We ran transition-state theory on ωB97M-V//r2SCAN+rVV10 on the ligand transfer O* + CF4 → O-CF3* + F*, which hands F to a top Si atom (originally bonded to 4 O) on amorphous SiO2 with 1.4 free OH per nm² (1.45 nm^2 surface supercell) (remark: not checked against measurements; a lower path may exist; one patch of a glass that a learned potential made; the site is in a strained three-membered ring; the surface is metastable, as it has a lower form) and found that its lg(r/s⁻¹) per free surface site at 150 °C, starting from the gas at a pressure of 1 Torr is -35.5, its lg(r/s⁻¹) per free surface site at 250 °C, starting from the gas at a pressure of 1 Torr is -28.4, its lg(r/s⁻¹) per free surface site at 350 °C, starting from the gas at a pressure of 1 Torr is -23.5, its lg(k/s⁻¹) at 150 °C, reactant already adsorbed is -28.3, its lg(k/s⁻¹) at 250 °C, reactant already adsorbed is -20.6 and its lg(k/s⁻¹) at 350 °C, reactant already adsorbed is -15.4. When the etch step (*Si)2(*SiH)Si(NH2) + HCl(g) → (*Si)2SiCl(NH2) + *SiH2 (HCl breaking the Si-Si dimer bond) on Si(100)-(2×1), with one NH2 and one H on each dimer, and every NH2 on the same side of the row (1.18 nm² cell) is calculated with transition-state theory on HSE06-D3(BJ)//r2SCAN+rVV10 (remark: r2SCAN+rVV10 missed its lab check on barriers; a higher saddle may lie on the way), the log10 of the rate of passage through the TS in s⁻¹ per free site from the gas-phase reactant at 1 Torr and 250 °C is -3.3 and the log10 of the rate of passage through the TS in s⁻¹ per free site from the gas-phase reactant at 1 Torr and 600 °C is -0.7.